Calculated properties

## cubic Hf3MgO4 (Pm-3m, No. 221)
HISS results
theoretical bandgap energy: 0.0 eV

## monoclinic Ba4TeSI2 (P2/m, No. 10)
PET-OMat-S (machine-learned potential) results
cell volume per atom: 42 A^3/atom

## trigonal BaSi2 (P-3m1, No. 164), biaxially strained by -0.75% in the (0001) plane
PBEsol+D3 results
N(E) within ~0.2 eV of EF: 0.350 states/eV per atom
mean carrier speed at the Fermi energy: 6.073 10⁵ m/s
energy relative to the unstrained structure: 1.090 meV atom⁻¹
mean in-plane stress (negative in compression): -1.055 GPa

## marcasite-type RuN2, at a pressure of 9 GPa
hybrid DFT (HSE06) results
lowest ω_opt(Γ) (< 0 if imaginary): 180.2 1/cm

## HfZr2C3 (P3m1), +1.6% biaxial strain in the (0001) plane, other dimensions held
SevenNet-l3i5 (machine-learned potential) results
lowest ω_opt(Γ) (< 0 if imaginary): 78.79 1/cm

## orthorhombic Ru2Mo2CN (Imm2, No. 44)
mBEEF results
remark: doubtful: it includes the strain energy of another functional's geometry
formation energy from the elements: 0.2 eV per atom

## monoclinic Sr4BaN2Se2 (C2/m, No. 12)
PBEsol0 results
Debye temperature from elastic constants: 247.4 K

## orthorhombic Pd2NiW3Ti6 (Immm, No. 71)
DFT-PBEsol results
formation energy from the elements: -0.3 eV per atom

## rock-salt ZrC (Fm-3m, No. 225)
rev-vdW-DF2 results
N(E) within ~0.2 eV of EF: 0.152 states/eV per atom
mean carrier speed at the Fermi energy: 5.596 10⁵ m/s

## La2TeH4 (R-3m)
DFT-PBEsol results
electron band mass: 0.71 m₀

## monoclinic MoZrTiSi6 (P2, No. 3)
DFT-PBEsol results
electron-phonon resistivity at 300 K: 19 μΩ cm

## monoclinic Sc2Ag2SSe3 (C2, No. 5)
DFT-PBEsol results
mean clamped-ion dielectric constant: 7.448
long-wavelength index of refraction (isotropic average): 2.729

## monoclinic SnZn2Se2S2 (C2, No. 5)
PET-OMat-S (machine-learned potential) results
cell volume per atom: 25 A^3/atom

## monoclinic ZrK2ClI3Br2 (Cm, No. 8)
DFT (r2SCAN) results
remark: doubtful
electron band mass: 1.44 m₀

## monoclinic Sn3GeS2Se6 (Pm, No. 6)
r2SCAN+D3(BJ) results
mass per unit volume: 5.431 g/cm^3
average nearest-neighbor distance: 2.591 Å
unit-cell edge length a: 6.455 Å
unit-cell parameter b: 3.729 Å
length of lattice vector c: 12.28 Å
interaxial angle β in the conventional cell: 90.04 °

## CdHg6Se5Te2 (R3m), on the lattice of MgHg6Se5Te2
SevenNet-l3i5 (machine-learned potential) results
lowest ω_opt(Γ) (< 0 if imaginary): 13.19 1/cm

## LaCuSi3 (Fmm2)
HSE03 results
theoretical bandgap energy: 0.0 eV

## Mg2Zn3S5 (I-4m2)
WC results
formation energy from the elements: -1.1 eV per atom

## orthorhombic Al2AsSb (Pmm2, No. 25)
DFT-PBEsol results
directionally averaged hole effective mass (harmonic mean): 0.287 m₀
shear modulus (VRH average): 33.25 GPa
Hill-averaged Young's modulus: 84.48 GPa
νH: 0.271
empirical-model Hv: 5.020 GPa

## NaInTiF6 (P312)
PET-MAD-S 1.6 (machine-learned potential) results
remark: without LO-TO splitting
maximum zone-center phonon frequency (no LO-TO splitting): 568 1/cm

## tetragonal TaBa2S2Se2 (I4/mmm, No. 139)
DFT (r2SCAN) results
N(E) within ~0.2 eV of EF: 0.490 states/eV per atom

## MgZnSe2 (R3m), -1.5% biaxial strain in the (0001) plane
DFT-PBEsol results
theoretical direct gap Eg,dir: 1.600 eV

## rhombohedral Ti2Ge5C7 (R3m, No. 160), lattice fixed to that of Ti2Si5C7
DFT (r2SCAN) results
lowest ω_opt(Γ) (< 0 if imaginary): 43.33 1/cm

## Au2In2PbSb (R3m)
DFT (r2SCAN) results
theoretical bandgap energy: 0.0 eV